Calculated properties

HISS run on MgCd2S2Te (P3m1, trigonal), 6 GPa finished: calculated minimum direct band gap = 1.374 eV
HSE run on Sr2Cu2Zn (Immm, orthorhombic) (remark: doubtful: it includes the strain energy of another functional's geometry) finished: E_form = -0.08 eV/atom
optB88-vdW run on Au2P2SeS3 (Cm) finished: calculated band gap = 0.00 eV
vdW-DF3-opt1 run on AgZnAlS3 (Cm, monoclinic), in the AgZnGaS3 lattice finished: calculated minimum direct band gap = 1.294 eV
GGA-PBEsol run on HgIn4Sb4S (R3m, rhombohedral), -1% uniaxial deformation along [1-100] finished: strain energy = 0.431 meV/atom, uniaxial tensile stress (negative in compression) = -0.449 GPa
HSE run on In4AlP4As (Imm2, orthorhombic), -1.5% (010) biaxial strain finished: calculated minimum direct band gap = 1.567 eV, strain energy = 5.022 meV/atom, direction-averaged in-plane stress σip (positive for tension) = -2.156 GPa
GGA-PBEsol run on Ga2SiTe (I-42d, tetragonal), +2% uniaxial deformation along [001] finished: lowest zone-centre optic mode frequency (negative when imaginary) = 58.28 cm⁻¹
SevenNet-l3i5 (machine-learned potential) run on Ba2CuO2F2 (I4/mmm, tetragonal), strained +5.4% in shear between [110] and [001] (remark: doubtful: the differences between the cells may be largely numerical noise or rounding; without LO-TO splitting) finished: maximum zone-center phonon frequency (no LO-TO splitting) = 468 cm⁻¹